Computed values

r²SCAN+rVV10 on rescaled rev-vdW-DF2 geometries gives a layer of atomic F on the Si/Ti-terminated C54-TiSi2(131) surface (axes a < b < c, 5.4 F atoms/nm²) (remark: the same calculation in rev-vdW-DF2 missed its lab check on pure metals) a mean adsorption energy per F atom (F taken from gaseous HF minus ½ H2, negative if exothermic) of -1.64 eV.